Calculated properties

crystal & symmetry & system & functional & remark & result \\
\hline
FeTlO₃ & R3̄, no. 148 & - & PBEsol+SOC & not the ground state & DOS near EF (about ±0.4 eV) 0.395 states/eV per atom; largest atomic spin magnetic moment 2.019 μB; largest orbital moment magnitude on any atom 0.004 μB \\
SrAgIn₂ & Cmcm, no. 63 & - & optB88-vdW & - & DOS near EF (about ±0.4 eV) 0.403 states/eV per atom \\
2H-TaSe₂ & - & tellurium atom occupying a tantalum lattice site, 1 in 8 & rMS-RPBEl & doubtful: the cells may differ in a second way, such as a distortion that only some of them made, so their differences needn't come from the stated change & DOS near EF (about ±0.4 eV) 0.538 states/eV per atom \\
SnGe3 & R-3m & neutral Ge-on-Sn antisite, 32-atom cell & r2SCAN+SOC & - & DOS near EF (about ±0.4 eV) 0.056 states/eV per atom \\
Ti₂Rh₂CoCuAl₂ & P4̄m2, no. 115 & nickel atom occupying a cobalt lattice site, 1 in 4 & DFT-r2SCAN & - & DOS near EF (about ±0.4 eV) 0.536 states/eV per atom; spin polarisation in the vicinity of the Fermi level 21.51 %; net spin magnetic moment per cell 6.31 μB; largest atomic spin magnetic moment 1.519 μB \\
Ti₂PtAl₃ & Cmmm, no. 65 & - & DFT-r2SCAN & - & DOS near EF (about ±0.4 eV) 0.581 states/eV per atom \\
CoIn₃ & P4₂/mnm, no. 136 & - & DFT-PBEsol & doubtful: the average over energy may be far from the value at the Fermi level itself, and can even change the other way & DOS near EF (about ±0.4 eV) 0.430 states/eV per atom \\
YRuIn₃ & Pm3̄m, no. 221 & - & DFT-PBEsol & - & DOS near EF (about ±0.4 eV) 0.440 states/eV per atom \\
BaAu₃Si & R3, no. 146 & neutral gold vacancy, 35-atom cell & DFT-PBEsol & - & DOS near EF (about ±0.4 eV) 0.329 states/eV per atom \\
In₂AlN₂As & P3m1, no. 156 & neutral hydrogen interstitial, 24-atom cell & DFT (LDA) & - & DOS near EF (about ±0.4 eV) 0.110 states/eV per atom \\
Hf₃PtSe₈ & P3̄m1, no. 164 & neutral selenium vacancy (site 4 of 4), 36-atom cell & rVV10 & - & DOS near EF (about ±0.4 eV) 0.301 states/eV per atom \\
Pt2Al3 & P-3m1 & - & optB88-vdW & - & DOS near EF (about ±0.4 eV) 0.190 states/eV per atom \\
Nb₂CrIr₉ & P4/mmm, no. 123 & - & DFT-r2SCAN & - & DOS near EF (about ±0.4 eV) 0.596 states/eV per atom; spin polarisation in the vicinity of the Fermi level 31.11 %; largest atomic spin magnetic moment 2.498 μB \\
CoCuIn₂ & P6/mmm, no. 191 & cadmium atom occupying an indium lattice site (next to 6 Cu), 1 in 18 & DFT-r2SCAN & - & DOS near EF (about ±0.4 eV) 0.357 states/eV per atom; spin polarisation in the vicinity of the Fermi level -26.51 %; largest atomic spin magnetic moment 1.657 μB \\
YRh2Zn3 & P6/mmm & neutral Zn vacancy, 36-atom cell & r2SCAN+rVV10+SOC & - & DOS near EF (about ±0.4 eV) 0.615 states/eV per atom \\
Sc2Mn3Al & R-3m & - & AM05 & - & DOS near EF (about ±0.4 eV) 0.988 states/eV per atom \\
AuCu₂Zn & I4/mmm, no. 139 & indium atom occupying a gold lattice site, 1 in 8 & DFT-r2SCAN & - & DOS near EF (about ±0.4 eV) 0.286 states/eV per atom \\
MgAgSe2O6 & C2/m & Bi substituting for Se, 1 in 6 & mBEEF & doubtful: the average over energy may be far from the value at the Fermi level itself, and can even change the other way & DOS near EF (about ±0.4 eV) 0.261 states/eV per atom \\
Ba₅Sr₄Ca₄ & P1̄, no. 2 & - & r2SCAN+SOC & - & DOS near EF (about ±0.4 eV) 1.338 states/eV per atom \\
Na₂MnSnO₄ & P2/m, no. 10 & neutral manganese vacancy, 32-atom cell & DFT-PBEsol & - & DOS near EF (about ±0.4 eV) 0.086 states/eV per atom; spin polarisation in the vicinity of the Fermi level 63.83 %; net spin magnetic moment per cell 12.79 μB; largest atomic spin magnetic moment 4.051 μB \\
La6NiSn2 & Fm-3m & - & N12 & - & DOS near EF (about ±0.4 eV) 1.290 states/eV per atom \\
TiNb₁₀ & C2/m, no. 12 & - & r2SCAN+D3(BJ)-ATM & - & DOS near EF (about ±0.4 eV) 1.401 states/eV per atom \\
CaAuAl & P31m & - & sX-LDA & - & DOS near EF (about ±0.4 eV) 0.459 states/eV per atom \\
Ti₂MoC₂Si & P3m1, no. 156 & neutral silicon vacancy (12-fold site), 48-atom cell & DFT-HSE06 & - & DOS near EF (about ±0.4 eV) 0.333 states/eV per atom \\
YGaGe & P3m1, no. 156 & neutral yttrium vacancy, 24-atom cell & HSEsol & - & DOS near EF (about ±0.4 eV) 0.237 states/eV per atom \\
CuRh₂Sn₂ & Pmma, no. 51 & neutral rhodium vacancy (10-fold site), 30-atom cell & DFT-PBEsol & - & DOS near EF (about ±0.4 eV) 0.474 states/eV per atom \\
Sr6RhGa2 & P31m & neutral Sr vacancy (12-fold site), 27-atom cell & DFT-PBEsol & - & DOS near EF (about ±0.4 eV) 0.729 states/eV per atom \\
SrPuO₄ & R3̄m, no. 166 & tantalum atom occupying a plutonium lattice site, 1 in 4 & DFT-PBEsol & doubtful & DOS near EF (about ±0.4 eV) 0.344 states/eV per atom; spin polarisation in the vicinity of the Fermi level 97.26 % \\
TiMo₇ & P4/mmm, no. 123 & neutral molybdenum vacancy (site 4 of 4), 32-atom cell & DFT-r2SCAN & - & DOS near EF (about ±0.4 eV) 0.650 states/eV per atom \\
SnMoTe₄ & P6̄m2, no. 187 & neutral antisite tin on the tellurium sublattice (next to 3 Sn), 24-atom cell & DFT-HSE06 & doubtful & DOS near EF (about ±0.4 eV) 0.247 states/eV per atom \\
ScRhPt2 & P4/mmm & - & SOGGA & - & DOS near EF (about ±0.4 eV) 0.759 states/eV per atom \\
Sr₂PtAuN & P4/mmm, no. 123 & neutral gold vacancy, 30-atom cell & LAK & - & DOS near EF (about ±0.4 eV) 0.426 states/eV per atom \\